Sn3GeTeSe3 (space group Cm); DFT (PBEsol) (remark: doubtful); alloy formation enthalpy from the R3m parent compounds Sn3GeTe4 and Sn3GeSe4 13.19 meV/atom